Compound; Symmetry; System; Theory; Result
VWN2; Imm2; -2% uniaxial strain along [100]; DFT (PBEsol); volume 9.2 Å³ per atom
Pb2HfTiO6; P4mm, No. 99; -; r2SCAN+rVV10; "hole mass (harmonic mean over directions) 0.542 m_e; shear modulus (Hill average) 57.25 GPa; Young's modulus (Hill average) 150.3 GPa; elastic constant C11 278.4 GPa; elastic constant C12 89.75 GPa"